{"compound": "rhombohedral K2LiSnF6", "space_group": "R-3m", "method": "r2SCAN meta-GGA", "nearest neighbours (Li–F) [Å]": 1.77, "nearest neighbours (Sn–F) [Å]": 1.97, "nearest neighbours (K–F) [Å]": 2.68}
{"compound": "orthorhombic Sr6RhPt", "space_group": "Amm2", "method": "r²SCAN+rVV10", "nearest neighbours (Sr–Rh) [Å]": 3.00, "nearest neighbours (Sr–Pt) [Å]": 3.04}
{"compound": "rhombohedral Rb4Y3PaSe8", "space_group": "R-3m", "method": "r²SCAN+rVV10", "nearest neighbours (Y–Se) [Å]": 2.89, "nearest neighbours (Pa–Se) [Å]": 2.92, "nearest neighbours (Rb–Se) [Å]": 3.38}
{"compound": "triclinic Rb3AgO3", "space_group": "P-1", "method": "r2SCAN meta-GGA", "nearest neighbours (Ag–O) [Å]": 1.99, "nearest neighbours (Rb–O) [Å]": 2.70}